Calculated properties

formula, space group, case, theory, remark, result
C1 Si1, No. 156, "substitutional lithium on the silicon site (site 5 of 5), 1 of 35 replaced", DFT (r2SCAN), -, total spin magnetic moment of the cell 3 μ_B; largest atomic spin magnetic moment 0.382 μ_B
C2 Ge3 Si4 Sn1, No. 8, -, GFN1-xTB (tight binding), -, N(E) within ~0.4 eV of EF 0.218 states/eV per atom
Ge1 In2 Mg1 O6, No. 146, "substitutional sulfur on the oxygen site (site 2 of 2), 1 of 24 replaced", hybrid DFT (HSE06), -, lattice constant a 5.289 Å; length of lattice vector c 14.07 Å; mean dopant-site bond length (CN = 4) 2.362 Å; ΔV_atom/V_atom 3.683 %
Cu2 Ge1 Hg1 S1 Te3, No. 8, -, DFT (r2SCAN), -, density 6.432 g cm⁻³; mean nearest-neighbor separation 2.450 Å; lattice constant a 8.505 Å; unit cell dimension b 8.539 Å; length of lattice vector c 7.136 Å; lattice angle β of the conventional cell 125.7 deg
Be1 S4 Zn3, No. 121, "(100) surface plane, 5.2 Å thick layer", hybrid DFT (HSE06), -, mean nearest-neighbor separation 2.094 Å; z_max − z_min of the slab's atomic positions 5.627 Å; shortest interatomic contact 1.980 Å
Zr3GeN, Cmcm, "Sc substituting for Zr (14-fold site), 1 in 18", PET-OMAD-S (machine-learned potential), -, substitutional energy 0.10 eV
Si1 Zr2, No. 140, "substitutional lithium on the zirconium site, 1 of 16 replaced", DFT (r2SCAN), -, lattice constant a 6.606 Å; length of lattice vector c 5.307 Å; mean dopant-site bond length (CN = 15) 3.217 Å; ΔV_atom/V_atom -0.491 %
Ge5 Sn1, No. 11, "(001) surface plane, 10.1-Å-thick slab passivated with hydrogen", HISS, -, computed Eg 0.86 eV
Cd3 Se1 Te2, No. 9, "(010) surface plane, 6.7 Å thick layer", hybrid DFT (HSE06), -, computed Eg 2.17 eV
Cs1 F6 Hg1 Sc1, No. 149, "substitutional oxygen on the fluorine site, 16.7% O doping", mTASK, -, computed largest gap near EF 3.023 eV; computed energy of the lowest unoccupied state relative to the highest occupied state 3.023 eV
B1 O2 Se1 Y1, No. 36, "substitutional chlorine on the oxygen site (next to 2 B), 1 of 12 replaced", DFT (r2SCAN), -, substitutional energy 6.61 eV
Ba2 Sb4 Sn2 Sr1, No. 12, "(010) surface plane, 5.3 Å thick layer", DFT (r2SCAN), -, electron affinity 3.06 eV
Au1 Cu5 Zn2, No. 55, "substitutional nickel on the gold site, 1 of 4 replaced", DFT (r2SCAN), -, substitutional energy 0.11 eV
Al2 Ga3 N2 P2 Sb1, No. 8, -, hybrid DFT (HSE06), doubtful: it includes the strain energy of another functional's geometry, enthalpy of formation -0.39 eV/atom
Ga2 Se5, No. 87, "substitutional zinc on the gallium site, 1 of 8 replaced", DFT (r2SCAN), -, substitutional energy 1.10 eV
Ba1 Cu1 Zn2, No. 160, -, DFT (PBEsol), -, volume 22.7 Å3/atom